r2SCAN+rVV10 gives an O atom (in ClMoO2; bonded to Mo; accepting an H bond from O; one of 2 alike) of the adsorbed product of the step O-SiMe3* + MoO2Cl2 → O-MoO2Cl* + SiMe3Cl (earlier: SiMe3(NMe2) binds at O-H and loses NMe2 as HNMe2) on low-cristobalite SiO2 (101) facet terminated by single silanols at 4.9/nm² (coverage 0.61 per nm²) (remark: the product may have lower forms) a bond length d(O-Mo) of 1.70 Å, a d(H···A) of the H-bond accepted from O of 1.84 Å and a Δz above the uppermost heavy atom of the adsorbate-free surface of 1.4 Å.
r2SCAN+rVV10 predicts that an O atom (in ClMoO2; bonded to Mo) of the adsorbed product of the step N-H* + MoO2Cl2 → N-MoO2Cl* + HCl on aminated monoclinic HfO2(001), with 3.8 bridging NH2 and 3.8 bridging OH per nm² (coverage 0.95 per nm²) (remark: the surface is metastable, as it has a lower form; the product may have lower forms) has a bond length d(O-Mo) of 1.68 Å and a Δz above the uppermost heavy atom of the adsorbate-free surface of 2.3 Å.